When a surface Al atom (bonded to 3 O, and to Cl of the adsorbate; 0.5 Å above the adsorbate-free surface's top heavy atom) beside reacted Si2Cl6 (split into Cl5Si2 (on Al and O) and Cl (on Al)) on pristine (0001) facet of α-phase Al2O3 (adsorbed at an areal density of 0.73/nm²) is calculated with HSE06 ΔSCF on r²SCAN+rVV10 geometries (remark: its lab check passed, but had no case like this; its calibration, in a metal, may not carry over; other products may be lower), the core-level Al 2p3/2 binding energy (from the vacuum level of the adsorbate-free surface, calibrated to one measured line) is 78.73 eV.